{"compound": "NbWO4", "space_group": "P21/c", "system": "+4.5% shear strain between [010] and [001]", "method": "DFT (PBE)", "mean distance to the nearest neighbour [Å]": 2.032, "shortest distance from Nb to its first shell of neighbours [Å]": 2.062, "longest distance from Nb to its first shell of neighbours [Å]": 2.127}
{"compound": "Ti4In2BO", "space_group": "P-3m1", "method": "DFT (PBE)", "density of states at the Fermi level [states/eV per atom]": 0.580}